Computed values

MgBeH4 in C2221, #20 / r2SCANh / E_form: -0.15 eV per atom